First-principles data

1. Zn2AlAsO6 (C2/c): r²SCAN gap slope with pressure 45.3 meV/GPa, theoretical gap slope with log volume -8.13 eV, theoretical least direct gap slope with log volume -7.47 eV, hydrostatic bulk modulus 180 GPa
2. potassium tetrafluorochlorate (#140): r²SCAN gap slope with pressure 6.7 meV/GPa, theoretical gap slope with log volume -0.16 eV, theoretical least direct gap slope with log volume -0.42 eV, hydrostatic bulk modulus 24.3 GPa